DFT results

compound	case	method	remark	activation barrier from the adsorbed state [eV]	transition-state energy relative to the separated reactants [eV]
methylated a-SiO₂ slab modeling SiOCH, bearing 2.8 Si-CH₃ groups and 1.4 OH groups per nm²	reaction OH* + PhSH → SPh* + H2O (PhSH = benzenethiol), cell footprint 1.45 nm²	rev-vdW-DF2//r2SCAN+rVV10	r2SCAN+rVV10 missed its lab check on barriers; one patch of a glass that a learned potential made; the slab may have a lower form	1.75	0.97